| Formula | Space group | Functional | Effective mass of electrons [m_0] |
|---|---|---|---|
| BeZn4S2Se3 | R3m | r2SCAN+rVV10 | 0.17 |
| K2TiTeO6 | Fm-3m | PBEsol | 0.43 |
| MgCdZn2O4 | I-42m | PBEsol | 0.17 |
| Cd2Zn2Se3Te | R3m | HSE06 | 0.12 |